Simulation summary

HSE06 + spin-orbit coupling predicts that electrons as charge carriers in hexagonal tungsten bronze-type aluminum trifluoride has a Seebeck coefficient at 300 K (doping 1e+18 per cm³) of -424 μV/K, a Seebeck coefficient at 300 K (doping 1e+19 per cm³) of -231 μV/K and a Seebeck coefficient at 300 K (doping 1e+20 per cm³) of -78 μV/K.
HSE06 + spin-orbit coupling gives p-type transport in tetragonal Ag2CdGeS4 (I-42m, No. 121) a Seebeck coefficient at 600 K (doping 1e+18 per cm³) of 703 μV/K, a Seebeck coefficient at 600 K (doping 1e+19 per cm³) of 506 μV/K, a Seebeck coefficient at 600 K (doping 1e+20 per cm³) of 313 μV/K and a Seebeck coefficient at 600 K (doping 1e+21 per cm³) of 147 μV/K.